Calculated properties

formula  system  functional  remark  Fermi level, counted upwards from the conduction band minimum, at which the ion takes two electrons and parts into a neutral O vacancy and a distant ion (charge +1) [eV]
F on O's site in amorphous Ga-Zn oxide (Ga:Zn = 1:5)  at an O site originally bonded to Zn at 1.88 Å, Zn at 1.90 Å, Ga at 1.98 Å  DFT-HSE06  a learned potential made the glass; not checked against measurements; one site in one model  0.41
F occupying the oxygen site in amorphous 3:2:1 In-Ga-Zn oxide  O site, original bond lengths Ga–O 1.89 Å, Zn–O 1.94 Å, In–O 2.18 and 2.49 Å  HISS  a learned potential made the glass; not checked against measurements; one site in one model  0.57
F occupying the oxygen site in amorphous 1:1:2 In-Ga-Zn oxide  in place of an O atom that had two Ga neighbors at 1.80 and 1.88 Å and one Zn neighbor at 1.96 Å  DFT-HSE06  a learned potential made the glass; not checked against measurements; one site in one model  0.26
fluorine incorporated in place of oxygen in an amorphous In-Ga-O network (In-to-Ga ratio of 1 to 1)  in place of an O atom that had two Ga neighbors at 1.84 and 1.84 Å and one In neighbor at 2.18 Å  DFT-HSE06  a learned potential made the glass; not checked against measurements; one site in one model; includes a lasting rearrangement of the glass  0.61
F on O's site in amorphous In2O3  mean over sites  DFT-r2SCAN  a learned potential made the glass; not checked against measurements; the sites that gave a value needn't be typical; some of the neutral vacancies are shallow in r2SCAN, and may ionise in a larger cell  1.08
fluorine incorporated in place of oxygen in an amorphous In-Zn-O network (In-to-Zn ratio of 1 to 5)  on the site of a host O formerly bound to Zn (1.96 Å), Zn (1.99 Å), Zn (2.01 Å) and Zn (2.09 Å)  DD-PBE0  a learned potential made the glass; not checked against measurements; one site in one model; includes a lasting rearrangement of the glass  0.62
F occupying the oxygen site in a-Ga2O3  at an O site with original Ga–O bond lengths of 1.81, 1.89 and 1.90 Å  DFT-r2SCAN  a learned potential made the glass; not checked against measurements; one site in one model  0.10
fluorine incorporated in place of oxygen in an amorphous In-Zn-O network (In-to-Zn ratio of 1 to 1)  original O-site coordination: 1 Zn + 3 In at 1.93, 2.11, 2.13 and 2.62 Å, respectively  HSE06 (relaxed in HSE06)  a learned potential made the glass; not checked against measurements; one site in one model  0.59